DFT results

formula & case & functional & remark & log base 10 of the number of barrier crossings per second per open site from the gas at 25 °C and 1 Torr & log base 10 of the number of barrier crossings per second per open site from the gas at 250 °C and 1 Torr & log base 10 of the number of barrier crossings per second per open site from the gas at 600 °C and 1 Torr & log10 of the rate constant in s⁻¹ for reaction from the adsorbed state at 25 °C & log10 of the rate constant in s⁻¹ for reaction from the adsorbed state at 250 °C & log10 of the rate constant in s⁻¹ for reaction from the adsorbed state at 600 °C \\
\hline
(0001) face of alpha-quartz SiO$_{2}$ bearing 9.7 geminal silanols per square nanometer & etch step (*O)2SiF2 + CF2(g) → (*O)SiF2-CF2-*O (CF2 inserting into the Si-O back bond), simulation cell of 1.44 nm² & transition-state theory on HSE06-D3(BJ)//r2SCAN+rVV10 & r2SCAN+rVV10 missed its lab check on barriers; a higher saddle may lie on the way & -14.9 & -8.4 & -4.8 & -10.6 & -1.5 & 3.3 \\